With optB88-vdW, we obtain for a sheet of 1T-HfS2 [P-3m1] (3 layers) a calculated direct gap Eg,dir of 1.939 eV. With LAK, we obtain for GeC5Si2 [Cm] a calculated direct gap Eg,dir of 2.421 eV. Calculations on matlockite-type BaFCl [P4/nmm] with PBE0@PBE yield a calculated direct gap Eg,dir of 7.659 eV. Calculations on the AuAlS₃(010) surface [Cc, No. 9] (5.6 Å thick film) with DFT-PBE yield a calculated direct gap Eg,dir of 1.359 eV. As measured, bulk CsI (B2 (CsCl-type), Pm-3m) has a band gap of 6.3 eV. With revPBE+D3, we obtain for the CsCl-type CsI(110) surface (16.5 Å thick film) a calculated direct gap Eg,dir of 3.459 eV. With HSE06@PBE, we obtain for the BiSeCl(001) surface [Pnma, No. 62] (7.8 Å thick film) a calculated direct gap Eg,dir of 2.552 eV. Calculations on the (100) surface of MgCd4Se5 [I-4m2] (6.4 Å film) with PBE+D3(BJ) yield a calculated direct gap Eg,dir of 1.818 eV. With DFT (LDA), we obtain for a two-dimensional (2D) nanosheet of ordered InBr₀.₅I₀.₅ [Amm2, No. 38] (3L) a calculated direct gap Eg,dir of 1.298 eV. With HSE06@PBE, we obtain for the GeSi₂N₄(010) surface [P2₁/m, No. 11] (4.5 Å thick film) a calculated direct gap Eg,dir of 2.021 eV. Calculations on the ordered Sc₀.₈In₀.₂N(010) surface [Immm, No. 71] (9.1 Å thick film) with rev-vdW-DF2 yield a calculated direct gap Eg,dir of 0.787 eV. With HSE06@PBE, we obtain for the KInS₂(110) surface [I4̄2d, No. 122] (5.1 Å thick film) a calculated direct gap Eg,dir of 3.805 eV. With HSE06@PBE, we obtain for the β-Ge₃N₄(0001) surface [P6₃/m, No. 176] (4.7 Å thick film) a calculated direct gap Eg,dir of 1.374 eV. Calculations on the MgHfN₂(110) surface [I4̄2d, No. 122] (6.9 Å thick film) with HSE06@PBE yield a calculated direct gap Eg,dir of 2.250 eV. Calculations on the GaAl₂Sb₃(112̄0) surface [P3m1, No. 156] (4.4 Å thick film) with HSE06@PBE yield a calculated direct gap Eg,dir of 1.936 eV. With PBE0@PBE, we obtain for the ordered In₀.₂₅Ga₀.₂₅Al₀.₅N(010) surface [Cm, No. 8] (8.1 Å thick film) a calculated direct gap Eg,dir of 3.393 eV. Measurements on bulk ZnO (P63mc) find a band gap of 3.35 eV (300 K). With HSE06@PBE, we obtain for the B1 ZnO(001) surface (14.9 Å thick film) a calculated direct gap Eg,dir of 3.793 eV.